According to DD-PBE0 on HSE06 geometries, the complex formed by phosphorus replacing silicon and boron replacing silicon in beta-silicon nitride (space group P63/m) (charge +1, spin 1/2, about C1 symmetry, nucleus: Si with 4 N at 1.72 to 1.82 Å, 1.82 Å from the atom with the most spin) has a spin density integrated over the atom's Voronoi cell of -0.001 electrons.

According to DD-PBE0 on HSE06 geometries, iron at an interstitial site in low quartz (silica) (charge +1, spin 3/2, about C2 symmetry, nucleus: Si with 4 O at 1.60 to 1.65 Å, 3.25 Å from the atom with the most spin, mean of 2 alike) has a spin density integrated over the atom's Voronoi cell of 0.001 electrons.

At the PBEsol on HSE06 geometries level, Ge on Si's site next to interstitial Si in diamond cubic Si (space group Fd-3m) (charge -1, spin 1/2, about Cs symmetry, nucleus: Si with 4 Si at 2.35 to 2.36 Å, 4.33 Å from the atom with the most spin, mean of 2 alike) (remark: probably depends on the cell's size; sensitive to the k-mesh) shows a spin density integrated over the atom's Voronoi cell of 0.022 electrons.

At the r²SCAN on HSE06 geometries level, a carbon self-interstitial in 3C-silicon carbide (3C polytype, charge 0, spin 1, about D2d symmetry, nucleus: C with 1 C at 1.37 Å and 2 Si at 1.78 Å, part of the defect and with the most spin, mean of 2 alike) shows a spin density integrated over the atom's Voronoi cell of 0.689 electrons.

At the r²SCAN on HSE06 geometries level, the complex formed by hydrogen at an interstitial site and fluorine at an interstitial site in monoclinic hafnia (space group P21/c) (charge +1, spin 1/2, about C1 symmetry, nucleus: Hf with 7 O at 2.07 to 2.20 Å, 2.17 Å from the atom with the most spin) shows a spin density integrated over the atom's Voronoi cell of -0.015 electrons.